Calculated properties

Formula, Symmetry, Case, observed, Functional, Remark, Result
(100)-oriented AuCu surface, "Pmmn, #59", 5.6 Å film, -, EAM (force field), -, surface energy 1.63 J/m²
B2 WMo, "Pm3̄m, #221", -, -, r²SCAN+rVV10, -, density of states within about 0.2 eV of the Fermi level 0.479 states/eV per atom; mean Fermi velocity 6.596 10⁵ m/s
yttrium(III) selenide, "R3̄m, #166", "atomically thin sheet, 3 layers", -, LDA, -, ionization energy 6.65 eV
InScAl2O6, R3, -, -, HSE06, doubtful: it includes the strain energy of another functional's geometry, energy of mixing from InSc3O6 and InAl3O6 in the R3 structure 8.188 meV/atom
CsRb₃Ga₄S₈, "C2, #5", -, -, PBE+D3, -, calculated band gap 3.01 eV
Ga₅AlP₆, "Pm, #6", "neutral V_{Ga} (site 5 of 5), 24-atom cell, from the pure elements", -, PBEsol, -, formation energy 4.14 eV
MgCd3SnSiO8, R3m, -, -, PBEsol, -, electron effective mass 0.23 electron masses
(112̄0)-oriented C₂Si surface, "P3m1, #156", 7.3 Å film, -, r2SCAN, -, work function 4.85 eV
Hf₃S₅Se, "P3m1, #156", "P_{S} (site 5 of 5), 1 in 20", -, vdW-DF-cx, doubtful, net spin moment of the cell 0.289 μB; largest spin moment on one atom 0.081 μB
In₄SiGe₃O₁₄, "R3̄m, #166", -, -, PBE, doubtful, hole mass (harmonic mean over directions) 3.940 m_e
Mg₃ZnS₃Te, "Amm2, #38", -, -, PBE, -, bulk modulus 51 GPa
gadolinium orthogallate, "C2/m, #12", -, -, PBEsol, -, lowest optical phonon at the zone centre (negative if imaginary) 101.0 cm⁻¹
In₂SbP, "P4̄m2, #115", -, -, PET-OMAD-S (machine-learned potential), -, energy of mixing from InP and InSb in the F-43m structure 42.94 meV/atom
ruthenium, -, "neutral Cᵢ, 36-atom cell", -, r2SCAN, -, density of states within about 0.4 eV of the Fermi level 0.755 states/eV per atom
In2SeS, -, "sheet, under -1.2% of biaxial strain in its plane", -, r²SCAN+rVV10, doubtful, ionization energy 6.56 eV
PbSnS₂, "P1̄, #2", "neutral V_{Pb}, 32-atom cell, from the pure elements", -, PBEsol, doubtful, formation energy 1.11 eV
SrCaF4, P4/mmm, "Bi substituting for Ca, 1 in 4", -, RPBE, doubtful: it includes the strain energy of another functional's geometry, substitution energy 7.08 eV
GeSi₂C₂Sn, "P3m1, #156", "neutral Cuᵢ, 24-atom cell", -, PBE, -, density of states within about 0.4 eV of the Fermi level 0.171 states/eV per atom
GeSi₃, "P2/m, #10", -, -, PBEsol, -, formation energy 0.02 eV per atom
nickeline (nickel arsenide), -, -, "formation enthalpy = -72 kJ/mol, or -0.373 eV/atom (hexagonal, 298 K)", PBEsol, doubtful: it includes the strain energy of another functional's geometry, formation energy -0.32 eV per atom
antimony selenide, "Pnma, #62", "atomically thin sheet, 3 layers", -, rev-vdW-DF2, -, cleavage energy 0.45 J/m²
(110)-oriented MnCoNi₂ surface, "Pmmm, #47", 8.3 Å film, -, PW91, -, calculated band gap 0.00 eV
In₃PAsSb, "Imm2, #44", -, -, AM05, doubtful: it includes the strain energy of another functional's geometry, formation energy -0.13 eV per atom
Mn3Sn, -, "(0001) film, about 8 Å thick, with Ti for the outermost Mn", -, vdW-DF-C09, doubtful, magnetic moment 0.46 μB per atom
WTiIr₂O₈, "Immm, #71", "neutral V_{O} (next to 2 Ir and 1 Ti), 24-atom cell, from the pure elements", -, r2SCAN, -, formation energy 3.90 eV
Sn3SSe5, R3, "sheet, 1 layer", -, PBE+rVV10L, doubtful, ionization energy 6.10 eV
Hf₅WMo₂N₈, "Pm, #6", -, -, r2SCAN, -, density of states within about 0.4 eV of the Fermi level 0.276 states/eV per atom; energy of mixing from W3MoN4 and Hf3MoN4 in the Pmn21 structure -81.94 meV/atom
(110)-oriented CoAl₃ surface, "P4/mmm, #123", 3.9 Å film, -, LDA, doubtful, density of states within about 0.2 eV of the Fermi level 0.998 states/eV per atom
AgAlSSe, Cc, -, -, PBE, -, density 4.371 g/cm³; mean distance to the nearest neighbour 2.385 Å; lattice constant a 8.317 Å; lattice constant b 8.329 Å; lattice constant c 6.752 Å; β of the conventional cell 127.0 °
(100)-oriented TiNiSi₂ surface, "Pmn2₁, #31", 5.7 Å film, -, r2SCAN, -, work function 4.48 eV
(112̄0)-oriented MgCdSSe surface, "P3m1, #156", 10.4 Å film, -, PBEsol, -, calculated band gap 1.99 eV
Nb2S3Se, P3m1, "neutral S vacancy (site 2 of 3), 24-atom cell, from the pure elements", -, PBE+D3(BJ), -, formation energy 2.92 eV